Computed values

With MACE-MPA-0 (machine-learned potential), we obtain for Ti3Fe3AsP2 in P-62m a θ_D from the mean sound velocity of 523.8 K.